Calculated properties

LAK on r2SCAN geometries gives a Ga atom (neighbours O at 1.85, 1.87 and 1.89 Å; nearest metal Zn at 2.89 Å; 1.78 Å from the defect) with the most spin in its sphere at an O vacancy holding one H (charge 0; as H on metal; the missing O was bonded to 3 In and 1 Ga; nearest metals Zn at 1.7 Å, Ga at 1.8 Å, In at 2.5 Å, Zn at 2.9 Å and Zn at 3.5 Å) in amorphous InGaZnO_x (In/Ga/Zn molar ratio 3/1/2) (remark: a learned potential made the glass; this form is never the stable one in HSE06) a spin-up minus spin-down s-electron count in the atomic PAW sphere of 0.082 electrons, a np↑ − np↓ within the atomic PAW sphere of 0.092 electrons and a d-orbital spin population in the atom's PAW sphere of 0.010 electrons.
r2SCAN predicts that an O atom (bonded to 1 In and 2 Ga; 2.71 Å from the defect) at interstitial H (charge -1; as a hydroxyl; nearest metals Zn at 2.3 Å, Ga at 2.3 Å, In at 2.6 Å, In at 2.8 Å and In at 2.8 Å) in amorphous InGaZnO4 of low density (4.75 g/cm³) (remark: such values missed their lab check; a learned potential made the glass; it may ionize in a larger cell; metals trap two of the electrons, and in HSE06 such forms are almost never as stable as charge +1; includes a lasting rearrangement of the glass) has a nuclear quadrupole coupling constant C_Q of ¹⁷O of 5.43 MHz and an electric-field-gradient (EFG) asymmetry η of 0.48.
HSE06 on r2SCAN geometries predicts that an O atom (bonded to 1 In and 2 Ga; 3.94 Å from the defect) at an O vacancy holding two H (charge +2; as one H on metal and a hydroxyl; the missing O was bonded to 1 Ga and 3 Zn; nearest metals Zn at 1.8 Å, Zn at 1.9 Å, Zn at 2.1 Å, Ga at 2.4 Å and In at 3.4 Å) in amorphous InGaZnO_x (In/Ga/Zn molar ratio 1/2/1) (remark: such values missed their lab check; a learned potential made the glass) has a nuclear quadrupole coupling constant C_Q of ¹⁷O of 6.63 MHz.
RPBE//rev-vdW-DF2 gives the reaction AlH(hfac)* → Al(hfac)* + H* on Al-terminated θ-CuAl2(001) (hfac: hexafluoroacetylacetonate) (remark: the saddle has no imaginary mode on a rigid slab) an intrinsic activation energy of the surface step, from the adsorbed reactant of 0.81 eV.
transition-state theory on RPBE//r2SCAN+rVV10 gives the etch step (*O)2SiF2 + H2O(g) → (*O)SiF2(OH) + *OH (H2O breaking the Si-O back bond; once the site has reacted with 1 HF) on amorphous SiO2 with 1.4 free OH per nm² (at the Si that starts bonded to F at 1.58, F at 1.58, O at 1.59 and O at 1.60 Å, whose 1.60 Å bond breaks, 1.45 nm² cell) (remark: r2SCAN+rVV10 missed its lab check on barriers; one patch of a glass that a learned potential made; one site of one small amorphous model; the surface is metastable, as it has a lower form) a log10 of the forward rate per vacant site (s⁻¹) from the gas at a reactant partial pressure of 1 Torr and 25 °C of -16.2, a log10 of the forward rate per vacant site (s⁻¹) from the gas at a reactant partial pressure of 1 Torr and 250 °C of -8.4 and a log10 of the forward rate per vacant site (s⁻¹) from the gas at a reactant partial pressure of 1 Torr and 600 °C of -4.1.
transition-state theory on r2SCAN+rVV10 predicts that the reaction Si-Si + H2O → Si-OH + H-Si of one molecule with one Si-Si bond in hydrogenated amorphous silicon carbide (SiC:H) with 42% H (modelled as Si40C44H60) (at one 2.41 Å bond picked as typical, with the attacked Si bonded to 3 C and 1 Si, and the leaving Si to 3 C and 1 Si at angles of 100°, 104° and 118° to the bond) (remark: not checked against measurements; the glass is a bond-switching model; the highest of 2 saddles; no tunnelling or back reaction) has a common logarithm of the preexponential factor A in s⁻¹ (T = 25 °C, zero-point contribution included) of 13.6, a log10 of the rate constant in s⁻¹ from the pre-reaction complex at 400 °C of -7.0, a reaction rate per bond at 400 °C in equilibrium with a gas reservoir at 1 bar (log10 of the value in s⁻¹) of -14.0, a common logarithm of the preexponential factor A in s⁻¹ (T = 400 °C, zero-point contribution included) of 12.4, a log10 of the rate constant in s⁻¹ from the pre-reaction complex at 900 °C of 0.9 and a reaction rate per bond at 900 °C in equilibrium with a gas reservoir at 1 bar (log10 of the value in s⁻¹) of -5.8.
r2SCAN+rVV10 predicts that a substrate-free ZrO2 film 6 cation layers thick, cut parallel to the (010) plane of the monoclinic P21/c crystal (1 HF(ads) per side per cell, cell area 27 Å²) (remark: not checked against measurements) has a γ_surf (mean of both faces, relative to the crystal and free HF at 0 K) of 0.43 J/m^2, an excess energy over the bulk monoclinic (P21/c) polymorph and free HF molecules at 0 K of 119.7 meV per cation and a [E(slab + n HF) − E(bare slab) − n E(HF)]/n of -1.961 eV.
r2SCAN+rVV10 predicts that an inhibitor layer of ethanethiol (bound by EtSH → C2H5S* + ½ H2) on clean Ru(0001) surface (1.57 nm² surface unit cell) (remark: this method missed its lab check on layers' densities and losses) has a reaction energy per newly adsorbed molecule as the surface density rises from 0 to 0.6 molecules/nm² of -2.73 eV, a reaction energy per newly adsorbed molecule as the surface density rises from 0.6 to 1.3 molecules/nm² of -2.64 eV, a reaction energy per newly adsorbed molecule as the surface density rises from 1.3 to 1.9 molecules/nm² of -2.56 eV, a reaction energy per newly adsorbed molecule as the surface density rises from 1.9 to 2.5 molecules/nm² of -2.48 eV, a reaction energy per newly adsorbed molecule as the surface density rises from 2.5 to 3.8 molecules/nm² of -2.39 eV and a reaction energy per newly adsorbed molecule as the surface density rises from 3.8 to 4.4 molecules/nm² of -2.29 eV.